First-principles data

Within DFT-LDA, cubic AuPd3 (space group No. 221) (with the lattice vectors of Cu3Au) (remark: without LO-TO splitting) is found to have a highest Γ-point phonon frequency of 330 cm-1. Ga2PAs (space group P3m1) was studied in PBE+D3(BJ) (remark: without LO-TO splitting), where its highest Γ-point phonon frequency equals 359 cm-1. Within GGA-PBEsol, tetragonal ordered Ga0.5Al0.5N (space group No. 123) (-1.6% equibiaxial strain in (001)) (remark: without LO-TO splitting) is found to have a highest Γ-point phonon frequency of 625 cm-1. Within GGA-PBE, hcp palladium (space group No. 194) (remark: without LO-TO splitting) is found to have a highest Γ-point phonon frequency of 206 cm-1. Within GGA-PBE, monoclinic ordered Mg0.25Cd0.5Hg0.25Te (space group No. 8) (remark: without LO-TO splitting) is found to have a highest Γ-point phonon frequency of 245 cm-1. Within SevenNet-0 (machine-learned potential), CsCl-type CoHf (remark: without LO-TO splitting) is found to have a highest Γ-point phonon frequency of 82 cm-1. Within MACE-MPA-0 (machine-learned potential), a 2D sheet of tin diselenide (ε_biax = -1.5% in plane) (remark: without LO-TO splitting) is found to have a highest Γ-point phonon frequency of 228 cm-1. Within DFT-LDA, B2 nickel monoaluminide (space group No. 221) (ε_[111] = -2%, uniaxial) (remark: without LO-TO splitting) is found to have a highest Γ-point phonon frequency of 351 cm-1. Within GGA-PBEsol, tetragonal MoTaC2 (space group No. 123) (remark: without LO-TO splitting) is found to have a highest Γ-point phonon frequency of 612 cm-1. Within GGA-PBEsol, monoclinic MnCdS2 (space group No. 8) (remark: without LO-TO splitting) is found to have a highest Γ-point phonon frequency of 309 cm-1. Within SevenNet-l3i5 (machine-learned potential), monoclinic CoPtSi2 (space group No. 11) (remark: without LO-TO splitting) is found to have a highest Γ-point phonon frequency of 363 cm-1. Within PET-OMat-S (machine-learned potential), a 2D sheet of SnSSe (remark: without LO-TO splitting) is found to have a highest Γ-point phonon frequency of 316 cm-1. Within RPBE, trigonal ordered ZnS0.5Se0.5 (space group No. 156) (remark: without LO-TO splitting) is found to have a highest Γ-point phonon frequency of 272 cm-1. A 2D sheet of MoSSe (ε_biax = -2% in plane) was studied in GFN1-xTB (tight binding) (remark: without LO-TO splitting), where its highest Γ-point phonon frequency equals 384 cm-1. monoclinic arsenic trisulfide (space group No. 12) (with the lattice vectors of As2Se3) was studied in PBE+D3(BJ) (remark: without LO-TO splitting), where its highest Γ-point phonon frequency equals 344 cm-1. orthorhombic Ge5C3 (space group No. 38) was studied in GGA-PBE (remark: without LO-TO splitting), where its highest Γ-point phonon frequency equals 714 cm-1.